DFT results

Calculations on hexagonal ordered W0.5Mo0.5SSe (No. 187) with MACE-MPA-0+D3(BJ) (machine-learned potential) yield a minimum optical phonon frequency ω_min at the Γ point (imaginary modes negative) of 21.37 cm^-1. With PET-MAD-S 1.6 (machine-learned potential), we obtain for InGaAlAs3 (P3m1) a minimum optical phonon frequency ω_min at the Γ point (imaginary modes negative) of 47.32 cm^-1. With DFT-PBEsol, we obtain for cubic NaGe3 (No. 221) a minimum optical phonon frequency ω_min at the Γ point (imaginary modes negative) of -63.82 cm^-1. With PET-OMat-S (machine-learned potential), we obtain for cubic VErO3 (No. 221) a minimum optical phonon frequency ω_min at the Γ point (imaginary modes negative) of -170.6 cm^-1. Calculations on trigonal PtK2C2 (No. 164) with optB88-vdW yield a minimum optical phonon frequency ω_min at the Γ point (imaginary modes negative) of 57.72 cm^-1. With PET-OMAD-S (machine-learned potential), we obtain for tetragonal ordered AgCuSe0.5Te0.5 (No. 99) a minimum optical phonon frequency ω_min at the Γ point (imaginary modes negative) of 31.07 cm^-1. With DFT-PBE, we obtain for hexagonal VSiC2 (No. 186) a minimum optical phonon frequency ω_min at the Γ point (imaginary modes negative) of 103.1 cm^-1. With MACE-MPA-0 (machine-learned potential), we obtain for tetragonal CoNa5SO2 (No. 123) (-0.5% (001) biaxial strain) a minimum optical phonon frequency ω_min at the Γ point (imaginary modes negative) of 76.87 cm^-1.